According to r²SCAN, KCuMnS2 in Cmme has a splitting between the top valence band and the next same-spin band of 0.05 eV.

At the r2SCAN+U shifted to the HSE06 gap level, NaTiVF6 in C2/c shows a n(0) of 1.49, an optical permittivity ε_opt of 2.21, a refractive index n (λ = 589 nm) of 1.50, a birefringence Δn at long wavelengths of 0.045, a birefringence at a wavelength of 589 nm of 0.056 and an Abbe value of 36.

According to r²SCAN, Ir2AuSi4 in R-3m has a real dielectric function ε1(633 nm) of -2.7 and an imaginary part of the relative permittivity at 633 nm of 11.

According to r²SCAN, Ca2AgAl3 in P6_3/mmc has an unscreened plasma energy of the conduction electrons of 3.53 eV, a lowest bare plasma energy over all polarisations of 3.01 eV, a lowest bulk plasmon energy of 12.58 eV, a localised surface plasmon Q factor (−ε1/ε2) for 633 nm light of 0.11, a solar absorptance αs (opaque) of 36 % and a daylight transmittance of a 10 nm film of 24 %.

At the r²SCAN level, Dion–Jacobson layered perovskite RbPb2Nb3O10 shows an energy spacing of the two uppermost valence bands of 0.10 eV.

According to r²SCAN, Na3Pu2TaN6 in C2/m has a magnetization of 0.43 T and a spin polarization P at the Fermi energy of 100 %.

According to r²SCAN, ZrNb4 in C2/m has a Vzz(Zr) of 4.79 ×10²¹ V/m², an asymmetry parameter η of the Zr EFG tensor of 0.38, an absolute value of the nuclear quadrupole coupling constant of zirconium of 20.4 MHz and a max. NQR freq. (Zr) of 5.96 MHz.

At the r2SCAN+rVV10 level, AgInTe2 in P-4m2 shows a mean atoms-in-molecules (AIM) basin volume for Ag of 25.3 Å3, a mean atoms-in-molecules (AIM) basin volume for In of 24.9 Å3 and a mean atoms-in-molecules (AIM) basin volume for Te of 41.7 Å3.